Simulation summary

Within PBEsol, the delta-WN(11-20) surface [P-6m2] (slab thickness = 5.7 Å) is found to have an avg. NN distance rNN of 2.093 angstrom, a slab thickness d between the centres of the outermost atoms of 4.109 angstrom and a min. internuclear distance of 2.073 angstrom.
Within PBEsol, the SiCO4(110) surface [C2221] (slab thickness = 4.4 Å) is found to have an avg. NN distance rNN of 1.435 angstrom, a slab thickness d between the centres of the outermost atoms of 2.265 angstrom and a min. internuclear distance of 1.370 angstrom.
The (11-20) surface of NbW2CN2 [P-6m2] (7.2 Å film) was studied in LDA, where its avg. NN distance rNN equals 2.099 angstrom, its slab thickness d between the centres of the outermost atoms equals 5.669 angstrom and its min. internuclear distance equals 2.015 angstrom.
A (0001) film of FeRu3 (about 8 Å thick, with Rh for the outermost Fe) was studied in PBEsol (remark: doubtful), where its avg. NN distance rNN equals 2.540 angstrom, its thickness between the outermost atoms equals 6.352 angstrom and its distance from a substituent to the closest unsubstituted atom of the slab equals 2.611 angstrom.
Within PBEsol, the VGaSb(0001) surface [P3112] (slab thickness = 6.9 Å) (remark: doubtful) is found to have an avg. NN distance rNN of 2.670 angstrom, a slab thickness d between the centres of the outermost atoms of 5.252 angstrom and a min. internuclear distance of 2.559 angstrom.
Within PBEsol, the CuPt-ordered In2AsSb(11-20) surface (slab thickness = 8.9 Å) is found to have an avg. NN distance rNN of 2.675 angstrom, a slab thickness d between the centres of the outermost atoms of 7.667 angstrom and a min. internuclear distance of 2.623 angstrom.
Within PBE, the Na2Bi2S3Te(010) surface [Cm] (slab thickness = 8.3 Å) is found to have an avg. NN distance rNN of 2.674 angstrom, a slab thickness d between the centres of the outermost atoms of 7.406 angstrom and a min. internuclear distance of 2.558 angstrom.
Within PBE+D3(BJ), a sheet of ZnI2O6 [P3] (2L) (remark: doubtful) is found to have an avg. NN distance rNN of 1.866 angstrom and a mean interlayer distance of 4.655 angstrom.
Within PBEsol, a sheet of Ge2CrWTe6 is found to have an avg. NN distance rNN of 2.601 angstrom, a thickness between the outermost atoms of 3.432 angstrom, a lattice constant a of 6.802 angstrom, a mean separation ⟨d⟩ between chromium and its 6 closest neighbors of 2.724 angstrom and a mean separation ⟨d⟩ between tungsten and its 6 closest neighbors of 2.752 angstrom.
the monoclinic ZrO2(010) surface (slab thickness = 10.5 Å) was studied in PBE, where its avg. NN distance rNN equals 2.044 angstrom, its slab thickness d between the centres of the outermost atoms equals 9.469 angstrom and its min. internuclear distance equals 1.927 angstrom.
the B27 FeB(001) surface (slab thickness = 8.0 Å) was studied in PBE, where its avg. NN distance rNN equals 1.917 angstrom, its slab thickness d between the centres of the outermost atoms equals 7.018 angstrom and its min. internuclear distance equals 1.662 angstrom.
A (001) film of Ru2Al3 (roughly 14 Å in thickness, outermost Al sites occupied by Co) was studied in PBEsol, where its avg. NN distance rNN equals 2.500 angstrom, its thickness between the outermost atoms equals 12.29 angstrom and its distance from a substituent to the closest unsubstituted atom of the slab equals 2.422 angstrom.